Relaxed structures from a DFT study of these cases:
- C on O's site with added H near the interface of amorphous Al2O3 on bixbyite In2O3(001)
- C on O's site near the interface of amorphous Al2O3 on bixbyite In2O3(001)

They can include metastable forms and reference structures, such as a clean host or a free molecule. Learned potentials proposed many of the starting structures, and made any amorphous part.

A periodic cell (Al44CHIn48O137, charge +7), relaxed in r2SCAN:
231
Lattice="10.1571 0 0 0 10.1571 0 0 0 26.5713" pbc="T T T"
O 1.613 1.118 0.042
O 6.548 4.01 0.148
O 3.917 9.55 0.325
O 2.015 4.582 0.494
In 10.14 5.093 0.639
In 2.75 7.886 0.639
In 0.164 9.782 0.901
In 7.928 2.699 0.995
In 5.23 5.399 1.02
In 7.472 7.781 0.97
In 5.328 0.61 1.206
In 2.737 2.729 1.256
O 9.322 1.195 2.004
O 3.897 6.846 2.109
O 6.244 9.102 2.101
O 0.763 6.322 2.179
O 4.205 4.111 2.343
O 1.659 9.066 2.286
O 8.872 4.108 2.363
O 6.724 6.304 2.393
O 8.948 8.665 2.35
O 6.571 1.767 2.582
O 3.794 1.315 2.799
In 2.467 5.361 2.759
O 1.689 3.41 3.136
In 7.795 0.1 3.192
In 9.901 2.594 3.49
In 5.483 7.682 3.479
In 0.287 7.801 3.472
In 5.131 2.807 3.65
In 2.544 -0.001 3.817
In 7.918 5.271 3.812
O 6.665 3.81 4.73
O 4.012 8.625 4.709
O 8.624 1.241 4.8
O 1.191 1.473 4.756
O 9.15 6.752 4.792
O 6.871 9.109 4.77
O 2.026 5.693 4.909
O 6.306 6.509 5.147
O 1.237 8.862 5.111
O 9.395 3.93 5.218
In 2.129 3.327 5.293
O 4.169 3.396 5.506
O 3.46 0.848 5.885
In 2.683 7.442 5.944
In 10.126 0.329 6.035
In 5.357 9.762 6.007
In 5.385 4.979 6.145
In 7.863 2.744 6.157
In 0.106 5.544 6.22
In 7.76 7.703 6.18
H 5.253 2.145 6.35
O 5.948 1.55 6.731
C 2.899 0.302 6.878
O 1.41 3.95 7.205
O 4.101 6.342 7.229
O 9.131 9.043 7.166
O 1.84 0.766 7.439
O 3.45 9.397 7.4
O 8.678 6.271 7.525
O 1.301 6.822 7.502
O 9.139 1.659 7.563
O 6.631 4.027 7.589
O 6.335 8.812 7.612
In 7.862 0.065 8.508
In 2.534 5.418 8.536
In 0.443 2.772 8.779
In 9.965 7.744 8.806
In 4.969 7.729 8.88
In 5.637 2.706 8.95
In 7.765 5.243 9.162
In 2.613 0.139 9.49
O 6.796 1.235 9.819
O 3.939 1.856 9.777
O 9.068 3.66 9.838
O 1.674 4.175 9.949
O 6.493 6.815 9.891
O 1.376 8.656 9.872
O 3.671 6.413 9.972
O 8.803 9.161 9.978
O 4.182 9.171 10.249
O 1.171 1.426 10.264
O 9.225 6.413 10.304
O 6.377 4.077 10.354
In 5.201 0.519 11.439
In 7.843 2.737 11.364
In 2.684 2.779 11.397
In 0.137 4.938 11.4
In 5.293 5.623 11.429
In 2.693 7.806 11.415
In 7.793 7.772 11.419
In 0.117 9.995 11.428
O 4.128 4.088 12.209
O 6.336 9.145 12.225
O 9.188 1.393 12.375
O 1.244 6.49 12.351
O 1.825 9.372 12.503
O 6.414 1.849 12.568
O 3.643 1.374 12.749
O 1.351 3.715 12.739
O 8.757 4.167 12.663
O 6.837 6.366 12.665
O 4.062 6.889 12.72
O 9.152 8.746 12.71
In 7.689 0.148 13.495
In 2.694 5.346 13.516
In 4.944 2.803 13.889
In 9.988 2.803 13.986
In 0.437 7.706 13.981
In 5.479 7.764 14.066
In 2.505 0.195 14.298
In 7.883 5.343 14.254
O 3.827 4.309 14.862
O 6.973 8.98 14.901
O 8.899 7.003 14.959
O 4.129 9.149 14.95
O 5.837 1.274 15.108
O 1.094 1.641 15.128
O 6.728 3.609 15.077
O 1.967 6.578 15.134
O 8.68 1.201 15.177
O 0.933 9.267 15.201
O 6.061 6.136 15.3
O 9.368 4.223 15.389
Al 7.253 2.045 15.798
Al 4.771 0.234 16.044
Al 8.019 8.143 15.985
Al 10.096 0.298 16.105
O 3.365 1.285 16.233
Al 6.096 4.739 16.329
O 1.651 3.98 16.474
Al 3.238 4.758 16.458
Al 1.911 2.164 16.77
Al 0.059 4.782 16.823
Al 1.808 7.148 16.813
O 9.149 9.117 16.94
O 4.734 3.987 17.187
O 0.211 6.493 17.312
O 7.051 7.623 17.342
O 7.546 4.884 17.408
O 7.34 2.116 17.544
O 5.659 10.014 17.483
O 0.627 1.147 17.559
O 3.133 6.152 17.568
O 1.516 8.549 17.881
Al 9.892 8.155 18.325
O 9.825 3.953 18.423
Al 7.501 6.33 18.409
Al 5.899 8.466 18.434
O 2.463 2.845 18.521
Al 8.062 3.472 18.477
Al 6.559 0.876 18.689
Al 4.2 3.183 18.665
O 4.225 8.207 18.9
O 5.957 6.468 19.226
Al 2.62 8.775 19.226
Al 0.769 0.744 19.297
Al 3.903 6.413 19.308
O 5.039 1.792 19.402
O 8.807 6.986 19.432
Al 1.141 3.597 19.51
O 6.873 9.439 19.527
O 9.809 9.518 19.616
O 6.922 3.919 19.721
O 4.232 4.57 19.729
O 2.47 0.286 19.751
O 7.755 1.478 19.998
O 2.236 7.268 20.065
O 0.338 2.191 20.262
Al 5.936 5.263 20.602
Al 8.27 9.88 20.61
O 1.851 4.719 20.697
Al 3.954 1.01 20.774
Al 6.54 2.552 20.914
O 4.402 6.337 21.203
Al 8.52 6.837 21.227
Al 1.545 6.345 21.378
Al 3.656 4.245 21.524
O 3.126 2.436 21.569
O 5.581 1.204 21.727
Al 9.367 2.301 21.669
O 7.27 5.734 21.712
O 7.88 8.433 21.748
O 5.474 3.923 21.801
O 3.738 9.504 21.783
O 9.185 0.555 22.027
O 10.019 6.181 21.972
O 7.828 2.99 22.093
Al 3.988 7.743 22.145
O 0.268 3.372 22.691
O 2.357 7.287 22.721
Al 1.976 2.819 22.977
Al 6.919 4.247 23.03
O 1.512 0.966 23.051
O 2.9 4.46 23.168
Al 6.912 8.368 23.247
Al 2.959 10.149 23.207
Al 0.021 0.054 23.366
Al 9.959 4.98 23.358
Al 5.722 1.213 23.455
O 5.197 7.793 23.474
O 0.143 8.534 23.895
O 6.874 10.048 23.957
O 4.103 0.955 24.146
O 8.41 4.733 24.108
O 6.193 2.727 24.18
O 6.037 5.356 24.157
O 7.911 7.426 24.332
Al 1.74 7.639 24.393
O 0.872 5.788 24.602
O 2.538 9.284 24.659
O 9.524 0.987 24.805
O 1.819 3.033 24.814
Al 4.865 6.5 24.785
Al 2.481 4.787 25.034
Al 7.457 5.857 25.115
Al 7.908 0.361 25.307
O 3.144 6.783 25.309
Al 9.41 7.793 25.279
Al 0.506 2.166 25.552
Al 5.341 3.273 25.591
Al 3.24 0.504 25.705
O 4.199 4.625 25.714
O 6.011 6.833 26.211
O 8.584 9.136 26.237
O 0.841 8.008 26.297
O 8.714 6.388 26.413
O 6.973 1.152 26.516
O 4.251 2.016 26.51
O 9.643 3.206 26.479

A periodic cell (Al44CHIn48O137, charge +5), relaxed in r2SCAN:
231
Lattice="10.1571 0 0 0 10.1571 0 0 0 26.5713" pbc="T T T"
O 1.604 1.088 0.027
O 6.593 4.043 0.089
O 1.995 4.471 0.326
O 3.904 9.466 0.299
In 0.061 5.085 0.742
In 2.705 7.787 0.798
In 7.916 2.708 1.028
In 7.545 7.751 1.036
In 0.215 9.772 0.992
In 5.284 5.393 1.081
In 5.307 0.584 1.164
In 2.758 2.753 1.218
O 9.327 1.213 2.028
O 1.143 6.365 2.073
O 6.292 9.106 2.08
O 4.237 4.034 2.245
O 4 6.823 2.227
O 8.886 4.159 2.389
O 6.756 6.314 2.432
O 9.045 8.628 2.419
O 1.722 9.098 2.377
O 3.699 1.312 2.533
O 6.545 1.76 2.568
In 2.696 5.339 3.121
In 7.798 0.095 3.193
O 1.689 3.465 3.209
In 9.927 2.638 3.504
In 0.463 7.707 3.536
In 5.506 7.766 3.536
In 5.009 2.669 3.701
In 2.687 0.07 3.899
In 7.862 5.249 3.881
O 8.652 1.266 4.767
O 1.191 1.444 4.781
O 6.551 3.731 4.768
O 1.765 6.269 4.838
O 9.108 6.792 4.769
O 4.022 8.698 4.75
O 6.785 9.229 4.812
O 3.841 4.261 4.933
O 6.343 6.52 5.125
O 4.057 1.412 5.236
O 9.312 3.985 5.228
O 1.226 8.99 5.18
In 2.274 3.05 5.354
In 10.091 0.297 5.975
In 7.852 2.705 6.121
In 5.365 5.027 6.095
In 2.687 7.698 6.119
In 7.72 7.781 6.127
In 5.224 10.008 6.106
In 0.14 5.61 6.156
O 1.442 4.036 7.136
O 6.47 1.381 7.165
H 3.904 2.882 7.151
O 9.117 9.063 7.167
O 4.089 6.248 7.278
O 6.719 4.174 7.524
O 8.691 6.332 7.521
O 3.567 9.119 7.524
O 2.42 1.569 7.568
O 9.327 1.648 7.556
O 1.271 6.861 7.596
O 6.344 8.768 7.567
C 3.428 2.226 7.893
In 7.751 0.08 8.408
In 2.521 5.455 8.527
In 0.462 2.8 8.739
In 6.055 2.696 8.823
In 4.884 7.795 8.754
In 9.874 7.752 8.764
O 3.973 2.147 9.038
In 7.757 5.317 9.122
In 2.548 10.041 9.103
O 9.067 3.651 9.839
O 1.692 4.137 9.949
O 6.405 6.85 9.868
O 1.271 8.644 9.934
O 8.726 9.198 9.942
O 6.756 1.173 10.014
O 3.612 6.5 9.992
O 1.382 1.341 10.171
O 6.425 4.079 10.347
O 9.188 6.423 10.334
O 4.097 9.317 10.308
In 5.253 5.629 11.345
In 0.127 9.986 11.348
In 2.58 2.706 11.434
In 7.84 2.722 11.396
In 0.104 4.926 11.38
In 7.752 7.767 11.375
In 2.703 7.856 11.427
In 5.25 0.449 11.517
O 4.099 4.026 12.089
O 6.326 9.074 12.306
O 9.243 1.383 12.354
O 1.235 6.466 12.363
O 6.815 6.326 12.635
O 1.722 9.278 12.632
O 3.642 1.334 12.699
O 6.449 1.809 12.655
O 1.31 3.69 12.748
O 8.758 4.141 12.683
O 4.055 6.871 12.716
O 9.136 8.754 12.667
In 2.707 5.31 13.439
In 7.737 0.102 13.509
In 4.948 2.773 13.89
In 0.429 7.728 13.916
In 9.983 2.77 14.018
In 5.509 7.728 14.049
In 7.87 5.324 14.244
In 2.517 0.121 14.346
O 3.785 4.233 14.789
O 8.913 7.001 14.913
O 6.988 8.958 14.926
O 4.157 9.109 14.948
O 5.809 1.254 15.148
O 1.077 1.52 15.116
O 6.718 3.585 15.085
O 8.685 1.165 15.184
O 2.131 6.375 15.244
O 6.06 6.108 15.293
O 9.353 4.207 15.391
O 1.04 9.07 15.366
Al 7.245 2.015 15.8
Al 8.03 8.104 16.002
Al 4.776 0.184 16.074
Al 10.136 0.226 16.138
O 3.34 1.211 16.242
Al 6.073 4.72 16.339
Al 3.127 4.903 16.329
O 1.627 3.929 16.447
Al 1.922 2.147 16.796
Al 0.057 4.768 16.822
Al 1.765 7.215 16.8
O 9.144 9.097 16.954
O 4.645 4.051 17.131
O 0.176 6.499 17.267
O 7.528 4.855 17.409
O 7.072 7.588 17.36
O 7.316 2.091 17.54
O 5.65 9.95 17.51
O 0.627 1.125 17.566
O 3.045 6.166 17.623
O 1.476 8.545 17.965
O 9.81 3.944 18.419
Al 7.519 6.291 18.431
Al 9.867 8.146 18.374
O 2.44 2.83 18.522
Al 8.047 3.434 18.491
Al 5.894 8.392 18.496
Al 4.17 3.22 18.624
Al 6.524 0.853 18.702
O 4.196 8.179 18.925
Al 0.75 0.731 19.316
Al 3.795 6.396 19.339
O 5.992 6.506 19.258
Al 2.605 8.765 19.296
O 5.006 1.804 19.361
Al 1.127 3.59 19.519
O 8.822 6.968 19.452
O 6.849 9.428 19.561
O 9.768 9.525 19.636
O 6.906 3.935 19.711
O 4.226 4.582 19.714
O 2.451 0.289 19.763
O 7.725 1.487 19.978
O 2.195 7.263 20.118
O 0.309 2.186 20.255
Al 5.921 5.287 20.613
Al 8.237 9.88 20.649
O 1.848 4.725 20.674
Al 3.952 1.014 20.765
Al 6.529 2.572 20.916
O 4.381 6.335 21.206
Al 8.522 6.831 21.261
Al 1.551 6.324 21.449
O 3.118 2.436 21.537
Al 3.653 4.23 21.525
O 5.58 1.208 21.709
Al 9.362 2.3 21.691
O 7.269 5.726 21.711
O 5.465 3.928 21.789
O 7.868 8.419 21.78
O 3.74 9.478 21.757
O 9.154 0.556 22.038
O 10.015 6.168 21.993
O 7.822 2.999 22.078
Al 3.999 7.726 22.198
O 0.262 3.384 22.658
O 2.368 7.279 22.765
O 1.491 0.938 22.952
Al 1.956 2.795 22.953
Al 6.92 4.243 23.052
O 2.869 4.447 23.139
Al 2.937 10.133 23.177
Al 6.915 8.333 23.308
Al 0.013 0.041 23.376
Al 9.96 4.971 23.391
Al 5.719 1.191 23.453
O 5.199 7.77 23.514
O 0.125 8.523 23.904
O 6.882 10.035 23.971
O 4.096 0.918 24.104
O 6.179 2.726 24.144
O 8.413 4.706 24.126
O 6.064 5.372 24.149
O 7.924 7.395 24.381
Al 1.75 7.637 24.464
O 0.891 5.78 24.589
O 2.504 9.296 24.624
O 9.519 0.998 24.79
O 1.791 2.971 24.752
Al 4.853 6.436 24.857
Al 2.457 4.734 25.056
Al 7.463 5.811 25.185
Al 7.923 0.352 25.333
Al 9.421 7.795 25.322
O 3.147 6.8 25.378
Al 0.5 2.157 25.592
Al 5.35 3.263 25.582
Al 3.233 0.453 25.702
O 4.224 4.636 25.651
O 6.049 6.794 26.245
O 0.853 8.025 26.297
O 8.598 9.142 26.278
O 4.26 1.994 26.421
O 6.969 1.18 26.495
O 9.64 3.207 26.516
O 8.768 6.362 26.456

A periodic cell (Al44CHIn48O137, charge +7), relaxed in r2SCAN:
231
Lattice="10.1571 0 0 0 10.1571 0 0 0 26.5713" pbc="T T T"
O 1.627 1.064 0.04
O 6.624 4.036 0.074
O 2.034 4.442 0.317
O 3.911 9.457 0.333
In 0.094 5.07 0.67
In 2.721 7.751 0.764
In 0.199 9.755 0.94
In 7.945 2.706 1.023
In 7.529 7.747 1.009
In 5.275 5.367 1.054
In 5.328 0.575 1.179
In 2.775 2.722 1.236
O 9.378 1.201 2.076
O 1.137 6.304 2.065
O 6.296 9.099 2.098
O 4.271 4 2.232
O 3.981 6.79 2.224
O 1.681 9.046 2.309
O 8.91 4.16 2.363
O 6.731 6.317 2.425
O 9.019 8.624 2.399
O 6.571 1.771 2.575
O 3.748 1.277 2.655
In 2.687 5.282 3.12
In 7.812 0.11 3.178
O 1.771 3.367 3.172
In 10.011 2.68 3.479
In 0.427 7.664 3.471
In 5.463 7.749 3.497
In 5.054 2.699 3.709
In 2.547 0.036 3.793
In 7.887 5.289 3.816
O 3.942 8.749 4.678
O 8.649 1.323 4.789
O 6.582 3.808 4.768
O 1.741 6.294 4.806
O 9.069 6.838 4.764
O 6.762 9.294 4.824
O 1.288 1.469 4.924
O 3.818 4.331 4.893
O 9.361 4.062 5.128
O 1.154 8.985 5.115
O 6.283 6.597 5.17
O 4.363 1.658 5.522
In 2.464 2.99 5.583
In 10.064 0.297 5.942
In 5.093 9.959 6.003
In 7.961 2.868 6.06
In 5.341 5.03 6.098
In 0.142 5.659 6.117
In 2.641 7.705 6.083
In 7.7 7.851 6.1
O 1.288 4.074 7.129
O 4.106 6.345 7.246
O 9.114 9.101 7.201
O 6.754 4.003 7.504
O 8.639 6.38 7.491
O 3.496 9.161 7.478
O 9.117 1.697 7.55
O 1.267 6.864 7.587
O 6.298 9.119 7.579
O 2.428 1.775 7.718
O 3.905 3.466 7.906
C 3.373 2.371 8.315
In 7.832 0.138 8.499
In 2.546 5.415 8.475
In 0.366 2.854 8.711
In 4.852 7.899 8.701
In 9.886 7.754 8.756
In 5.801 2.954 9.005
In 7.774 5.368 9.091
In 2.514 10.072 9.091
O 3.884 1.84 9.386
O 6.705 1.321 9.834
O 6.412 6.988 9.783
O 9.012 3.678 9.874
O 1.634 4.138 9.938
O 3.594 6.539 9.939
O 1.247 8.665 9.915
O 8.729 9.215 9.987
O 1.203 1.327 10.158
O 9.165 6.458 10.328
O 4.061 9.309 10.326
O 6.446 4.295 10.38
In 5.221 5.816 11.262
In 2.433 2.632 11.403
In 7.771 2.779 11.44
In 0.074 4.938 11.355
In 7.731 7.816 11.37
In 2.655 7.853 11.38
In 0.076 9.996 11.374
In 5.158 0.508 11.52
O 4.058 4.012 11.682
H 4.823 3.407 11.895
O 1.206 6.463 12.347
O 6.366 9.233 12.294
O 9.063 1.362 12.41
O 5.982 2.254 12.382
O 6.766 6.396 12.629
O 1.688 9.264 12.596
O 3.518 1.351 12.739
O 8.76 4.15 12.697
O 4 6.842 12.704
O 9.133 8.722 12.695
O 1.296 3.7 12.752
In 2.627 5.329 13.45
In 7.764 10.139 13.637
In 0.419 7.703 13.922
In 10.018 2.724 14.035
In 5.489 7.615 14.081
In 4.813 2.549 14.247
In 7.84 5.265 14.241
In 2.531 0.061 14.293
O 3.787 4.248 14.69
O 8.952 6.892 14.912
O 4.19 9.075 14.891
O 6.088 1.041 15
O 6.996 8.773 14.961
O 1.167 1.491 15.102
O 6.683 3.489 15.121
O 8.796 1.084 15.216
O 6.087 6.014 15.312
O 2.186 6.354 15.263
O 1.075 9.046 15.332
O 9.288 4.068 15.427
Al 7.386 1.992 15.8
Al 4.933 0.082 15.993
O 3.593 1.358 15.993
Al 8.085 7.978 16.041
Al 0.044 0.154 16.159
Al 3.151 4.87 16.304
O 1.64 3.891 16.378
Al 6.143 4.653 16.402
Al 2.01 2.125 16.733
Al 0.036 4.672 16.833
Al 1.771 7.105 16.853
O 9.194 9.022 16.947
O 4.654 3.992 17.079
O 0.175 6.406 17.259
O 7.59 4.771 17.448
O 7.135 7.495 17.402
O 0.768 1.048 17.538
O 7.315 2.034 17.521
O 5.668 9.874 17.499
O 3.043 6.071 17.648
O 1.503 8.469 17.963
O 9.848 3.84 18.422
Al 9.894 8.104 18.406
O 2.494 2.796 18.461
Al 7.596 6.201 18.49
Al 5.947 8.302 18.541
Al 4.217 3.189 18.615
Al 8.085 3.294 18.577
Al 6.53 0.808 18.688
O 4.228 8.088 18.918
Al 0.817 0.69 19.311
O 5.031 1.76 19.337
O 6.09 6.499 19.325
Al 2.649 8.711 19.291
Al 3.761 6.327 19.371
Al 1.184 3.537 19.506
O 8.897 6.922 19.485
O 6.884 9.417 19.562
O 9.806 9.507 19.62
O 2.514 0.24 19.736
O 6.93 3.924 19.724
O 4.277 4.547 19.699
O 7.776 1.521 19.909
O 2.207 7.226 20.127
O 0.374 2.135 20.255
O 1.898 4.692 20.643
Al 5.957 5.269 20.643
Al 8.281 9.845 20.645
Al 3.993 0.972 20.764
Al 6.564 2.556 20.924
O 4.385 6.282 21.214
Al 8.563 6.792 21.294
O 3.156 2.4 21.523
Al 3.692 4.194 21.528
Al 1.582 6.272 21.466
O 5.628 1.174 21.692
Al 9.411 2.271 21.692
O 7.307 5.69 21.744
O 5.497 3.893 21.799
O 7.903 8.389 21.775
O 3.773 9.446 21.759
O 9.176 0.529 22.023
O 10.052 6.116 22.014
O 7.866 2.966 22.074
Al 4.02 7.691 22.198
O 0.302 3.349 22.657
O 2.391 7.249 22.772
O 1.518 0.899 22.937
Al 1.993 2.754 22.947
Al 6.961 4.205 23.064
O 2.886 4.417 23.127
Al 2.963 10.097 23.181
Al 6.941 8.303 23.301
Al 0.037 0.006 23.366
Al 5.743 1.157 23.444
Al 9.988 4.924 23.407
O 5.226 7.735 23.503
O 0.144 8.488 23.891
O 6.904 10.005 23.966
O 4.12 0.892 24.105
O 6.216 2.682 24.148
O 8.442 4.66 24.145
O 6.086 5.33 24.153
O 7.939 7.351 24.371
Al 1.767 7.609 24.464
O 0.913 5.731 24.61
O 2.525 9.27 24.635
O 1.835 2.925 24.747
O 9.55 0.966 24.783
Al 4.877 6.413 24.841
Al 2.486 4.691 25.052
Al 7.481 5.768 25.194
Al 7.94 0.343 25.321
Al 9.429 7.762 25.306
O 3.173 6.775 25.372
Al 0.533 2.125 25.582
Al 5.381 3.236 25.577
O 4.248 4.604 25.643
Al 3.256 0.429 25.707
O 6.054 6.778 26.241
O 0.862 7.984 26.28
O 8.609 9.119 26.257
O 4.285 1.967 26.447
O 7.008 1.153 26.52
O 9.673 3.168 26.512
O 8.77 6.346 26.458

A periodic cell (Al44CHIn48O137, charge +7), relaxed in r2SCAN:
231
Lattice="10.1571 0 0 0 10.1571 0 0 0 26.5713" pbc="T T T"
O 6.733 4.183 0.031
O 2.256 4.548 0.134
O 3.95 9.385 0.268
In 0.264 5.064 0.761
In 2.674 7.748 0.892
In 0.247 9.816 0.992
In 8.047 2.772 1.103
In 7.644 7.78 1.136
In 5.285 0.553 1.228
In 2.779 2.777 1.16
In 5.343 5.431 1.19
O 9.376 1.264 2.027
O 1.258 6.396 2.058
O 6.344 9.135 2.089
O 4.297 4.026 2.235
O 4.032 6.803 2.299
O 8.936 4.213 2.403
O 9.11 8.685 2.436
O 1.752 9.144 2.372
O 3.724 1.321 2.543
O 6.574 1.784 2.513
O 6.801 6.35 2.454
O 1.584 3.547 2.729
In 7.848 0.155 3.224
In 2.721 5.259 3.239
In 0.514 7.734 3.549
In 10.055 2.728 3.578
In 5.53 7.812 3.579
In 5.025 2.666 3.708
In 2.692 0.139 3.926
In 7.906 5.279 3.913
O 8.733 1.345 4.742
O 6.543 3.75 4.733
O 4.038 8.756 4.748
O 1.778 6.34 4.83
O 9.146 6.851 4.764
O 6.817 9.269 4.807
O 1.322 1.655 4.918
O 3.771 4.197 4.985
O 6.384 6.544 5.123
O 1.254 9.099 5.147
O 9.298 4.059 5.216
O 4.125 1.402 5.262
In 10.128 0.381 5.979
In 2.646 2.796 6.003
In 7.865 2.757 6.129
In 5.382 5.041 6.066
In 2.692 7.779 6.122
In 7.751 7.826 6.141
In 0.162 5.643 6.165
In 5.254 10.018 6.156
O 6.48 1.42 7.104
O 1.369 4.115 7.224
O 4.136 6.325 7.211
O 9.141 9.134 7.153
O 9.328 1.709 7.537
O 6.777 4.206 7.483
O 8.719 6.387 7.524
O 3.563 9.18 7.521
O 1.302 6.903 7.589
O 6.363 8.799 7.58
O 2.762 1.906 7.99
In 7.748 0.181 8.385
In 2.615 5.469 8.408
In 0.524 2.75 8.73
In 5.732 2.774 8.663
In 4.861 7.836 8.742
In 9.88 7.814 8.751
C 3.507 2.63 8.961
In 7.76 5.327 9.082
In 2.592 10.145 9.129
O 2.698 3.615 9.541
O 6.368 6.861 9.827
O 6.725 1.325 9.901
O 9.291 3.783 9.894
O 1.262 8.711 9.908
O 8.664 9.239 9.917
O 3.804 1.711 9.993
O 3.544 6.444 9.985
O 1.146 1.34 10.238
O 6.424 4.097 10.291
O 9.118 6.505 10.336
O 4.07 9.184 10.333
In 7.786 2.699 11.306
In 5.243 5.704 11.297
In 7.657 7.844 11.327
In 0.025 10.001 11.328
In 5.2 0.491 11.396
In 2.64 7.866 11.391
H 4.934 3.358 11.479
In 10.035 5.044 11.517
In 2.476 2.462 11.587
O 4.298 3.847 12.026
O 6.225 9.114 12.288
O 9.144 1.409 12.376
O 1.128 6.509 12.387
O 6.343 1.839 12.607
O 1.271 3.765 12.616
O 6.766 6.377 12.622
O 1.632 9.266 12.64
O 8.623 4.106 12.709
O 3.967 6.795 12.691
O 9.016 8.813 12.655
O 3.607 1.259 12.87
In 7.593 0.141 13.523
In 2.567 5.377 13.489
In 0.287 7.831 13.874
In 4.888 2.666 14.035
In 9.905 2.729 14.008
In 5.452 7.709 14.031
In 7.78 5.32 14.249
In 2.493 0.053 14.371
O 3.657 4.185 14.712
O 8.856 6.988 14.903
O 6.936 8.917 14.919
O 4.108 9.029 15.008
O 1.041 1.482 15.084
O 6.653 3.542 15.128
O 8.656 1.143 15.202
O 5.838 1.154 15.178
O 5.987 6.071 15.273
O 2.15 6.337 15.3
O 9.299 4.195 15.359
O 1.017 9.002 15.42
Al 7.232 1.993 15.835
Al 7.976 8.087 16.014
Al 4.753 0.113 16.106
Al 10.092 0.202 16.145
O 3.345 1.216 16.21
Al 3.044 4.906 16.305
O 1.559 3.897 16.42
Al 6.033 4.715 16.355
Al 1.894 2.128 16.759
Al 10.156 4.756 16.798
Al 1.676 7.227 16.788
O 9.093 9.085 16.968
O 4.569 4.058 17.082
O 0.087 6.494 17.243
O 7.48 4.839 17.421
O 7.024 7.556 17.373
O 0.611 1.107 17.551
O 7.262 2.069 17.567
O 5.562 9.89 17.581
O 2.877 6.101 17.677
O 1.432 8.523 17.999
O 9.758 3.926 18.398
Al 7.546 6.282 18.441
Al 9.828 8.142 18.398
O 2.407 2.817 18.497
Al 7.998 3.418 18.504
Al 4.13 3.218 18.584
Al 5.853 8.312 18.582
Al 6.484 0.813 18.712
O 4.133 8.053 18.983
Al 0.73 0.728 19.301
Al 2.566 8.745 19.323
O 4.987 1.833 19.366
Al 3.525 6.318 19.381
O 6.129 6.576 19.404
Al 1.08 3.585 19.465
O 8.841 6.938 19.488
O 6.815 9.413 19.598
O 9.739 9.536 19.64
O 2.437 0.285 19.746
O 6.881 3.962 19.733
O 4.212 4.585 19.676
O 7.701 1.487 19.975
O 2.08 7.284 20.2
O 0.291 2.186 20.254
O 1.812 4.75 20.589
Al 5.864 5.303 20.618
Al 8.219 9.864 20.648
Al 3.9 1.02 20.742
Al 6.467 2.561 20.87
O 4.268 6.275 21.224
Al 8.435 6.777 21.272
O 3.067 2.443 21.527
Al 3.596 4.247 21.482
Al 1.466 6.277 21.519
Al 9.29 2.29 21.648
O 5.532 1.188 21.68
O 5.393 3.912 21.789
O 7.88 8.394 21.799
O 3.689 9.466 21.751
O 7.13 5.739 21.865
O 9.098 0.558 22.047
O 7.768 3.014 22.031
O 9.913 6.1 22.031
Al 3.912 7.713 22.16
O 0.15 3.363 22.696
O 2.301 7.279 22.805
Al 1.87 2.792 22.893
O 1.454 0.92 22.957
Al 6.819 4.169 23.019
O 2.717 4.514 23.033
Al 2.906 10.128 23.175
Al 6.962 8.333 23.313
Al 10.12 0.043 23.377
Al 5.704 1.149 23.405
Al 9.799 4.941 23.439
O 5.211 7.817 23.455
O 0.033 8.527 23.937
O 6.883 10.027 23.991
O 4.108 0.868 24.114
O 6.236 2.679 24.078
O 8.18 4.717 24.16
O 5.482 5.219 24.349
O 7.797 7.308 24.472
Al 1.675 7.637 24.494
O 0.792 5.756 24.593
O 2.506 9.253 24.617
O 1.826 2.968 24.688
O 9.51 1.026 24.802
Al 2.44 4.762 24.88
Al 4.845 6.863 24.913
O 4.562 4.416 25.237
Al 7.902 0.431 25.338
O 3.148 6.709 25.349
Al 7.424 5.704 25.446
Al 9.344 7.791 25.356
Al 0.548 2.16 25.549
Al 3.247 0.397 25.7
Al 5.684 2.923 25.71
O 6.012 6.808 26.291
O 0.84 8.021 26.292
O 8.539 9.2 26.296
O 6.899 1.452 26.367
O 4.309 1.962 26.451
O 9.738 3.261 26.487
O 8.796 6.357 26.536
O 1.651 1.083 26.551
